compound  space group  theory  result  measured
MgGe2  I4/mmm  PBEsol  D_calc 4.994 g cm⁻³; average nearest-neighbor distance 2.819 Å; a-axis length 3.521 Å; c-axis length 9.095 Å; minimum pair distance r_min around Mg sites 2.894 Å  -
TiVSi  P4/nmm  r2SCAN  D_calc 4.877 g cm⁻³; average nearest-neighbor distance 2.539 Å; a-axis length 3.529 Å; c-axis length 6.939 Å; average distance from the Ti site to its 5 nearest neighbors 2.594 Å  -
ordered Rb2Na0.5Li0.5BP2  Cm  r2SCAN  D_calc 2.545 g cm⁻³; average nearest-neighbor distance 2.436 Å; a-axis length 12.34 Å; lattice parameter b 5.115 Å; c-axis length 12.23 Å; conventional unit cell angle β 119.1 degrees  -
CuO  Cmce  rev-vdW-DF2  D_calc 6.430 g cm⁻³; average nearest-neighbor distance 1.980 Å; a-axis length 3.920 Å; lattice parameter b 5.296 Å; c-axis length 7.916 Å; average distance from the Cu site to its 4 nearest neighbors 1.985 Å  CuO (monoclinic, C2/c): density = 6.4 g/cm³ (298 K)
AgAu3Bi2In2  Cm  PBEsol  D_calc 12.24 g cm⁻³; average nearest-neighbor distance 2.806 Å; a-axis length 9.117 Å; lattice parameter b 9.656 Å; c-axis length 9.387 Å; conventional unit cell angle β 117.9 degrees  -
AgInSc2Se4  P2/m  r2SCAN  D_calc 5.504 g cm⁻³; average nearest-neighbor distance 2.796 Å; a-axis length 6.783 Å; lattice parameter b 3.907 Å; c-axis length 7.512 Å; conventional unit cell angle β 107.7 degrees  -
Sn3Te10V2  C2/m  r2SCAN+D3(BJ)  D_calc 6.519 g cm⁻³; average nearest-neighbor distance 2.804 Å; a-axis length 14.84 Å; lattice parameter b 3.889 Å; c-axis length 15.52 Å; conventional unit cell angle β 99.60 degrees  -
InMnPt6  P4/mmm  PBEsol  D_calc 18.30 g cm⁻³; average nearest-neighbor distance 2.738 Å; a-axis length 3.931 Å; c-axis length 7.870 Å; average distance from the Mn site to its 12 nearest neighbors 2.743 Å  -